First-principles data

Within PBEsol, Sc3AlN4 in P4/mmm (+1.2% uniaxial strain along [110]) is found to have an elastic strain energy of 1.577 meV per atom and a stress along the uniaxial loading direction (positive for tension) of 4.087 GPa.
A 2D sheet of Bi2S3 (ε_xx = +6%, other strain components zero, x ∥ shortest lattice vector) was studied in LDA, where its elastic strain energy equals 22.73 meV per atom and its uniaxial membrane stress (negative in compression) equals 4.284 N/m.
Within WC, MnTe in P6_3/mmc, no. 194 ((0001) biaxial strain, ε = -1%) (remark: doubtful) is found to have a D(E) averaged from about 0.2 eV below to about 0.2 eV above E_F of 0.387 states/eV per atom.
A15 AlNb3 in Pm-3n, no. 223 ((110) biaxial strain, ε = +1%) was studied in PET-OMat-S (machine-learned potential), where its atomic volume equals 17.8 Å3/atom.
VFeBa2O6 in Pmm2, no. 25 (uniaxial strain ε = -0.8% along [100]) was studied in MACE-MPA-0 (machine-learned potential) (remark: doubtful: it relaxed to a cell whose proportions differ from the given one's by over 8%), where its atomic volume equals 13.6 Å3/atom.
Within r2SCAN, a 2D sheet of GeS is found to have a calculated lowest direct band-gap energy E_dir of 2.173 eV.
VTi5O10 in Amm2, no. 38 ((001) biaxial strain, ε = +2%) was studied in PBEsol, where its D(E) averaged from about 0.4 eV below to about 0.4 eV above E_F equals 0.645 states/eV per atom, its electron spin polarization in an energy window around E_F equals 43.22 %, its maximum site-projected spin moment equals 1.567 μB, its elastic strain energy equals 5.749 meV per atom and its ⟨σ_∥⟩ (tension positive) equals 3.790 GPa.
Within vdW-DF-cx, L12 PtFe3 in Pm-3m, no. 221 is found to have a calculated band gap of 0.00 eV.
MoZrN2 in P-3m1, no. 164 (uniaxial strain ε = +2% along [0001]) was studied in WC, where its D(E) averaged from about 0.2 eV below to about 0.2 eV above E_F equals 0.291 states/eV per atom.
Within rev-vdW-DF2, Al3B5N8 in Pmm2, no. 25 is found to have an atomic volume of 10.3 Å3/atom.
Fe6Co6PtNi in P4mm was studied in PET-OMat-S (machine-learned potential), where its C44 equals 116.4 GPa, its Voigt-Reuss-Hill Poisson ratio ν_VRH equals 0.339, its longitudinal wave speed c_L in a polycrystal equals 5.194 km s⁻¹, its polycrystalline transverse sound velocity equals 2.563 km s⁻¹ and its Debye characteristic temperature from elastic data equals 377.0 K.
BaAl2SnO6 in P4/mmm was studied in PBE, where its atomic volume equals 11.1 Å3/atom.